Computed values

| Formula | System | Functional | Remark | Result |
|---|---|---|---|---|
| Br atom transfer from adsorbed SiBr3 to the Si-terminated TaSi2(10-12) surface, leaving SiBr2* | - | rev-vdW-DF2 | this method missed its lab check | forward barrier Ea,fwd, referenced to the adsorbed reactant 0.16 eV |
| dissociation step *CH2OH → *CH2 + *OH on the (0001) facet of Ru | - | optB88-vdW//rev-vdW-DF2 | the same calculation in rev-vdW-DF2 missed its lab check | forward barrier Ea,fwd, referenced to the adsorbed reactant 0.53 eV |
| elementary step cyclo[CCCHCHCHCH]_ads → cyclo[CCCCHCHCH]_ads + H_ads at the Al-terminated Al3Ti(110) surface | - | rev-vdW-DF2 | this method missed its lab check | forward barrier Ea,fwd, referenced to the adsorbed reactant 1.58 eV |
| BH* dissociation into B* and H* on Cl-covered Mo(110) (8.9 Cl atoms nm⁻²) | lateral cell area: 1.12 nm² | rev-vdW-DF2 | this method missed its lab check on clean surfaces' barriers; the barrier may be too high, as the path starts above the reactants' lowest state; the layer rearranges into a higher form than its reference, and a lower one may exist | forward barrier Ea,fwd, referenced to the adsorbed reactant 1.02 eV; ΔETS relative to the clean surface (gas-phase reference for both) 1.23 eV |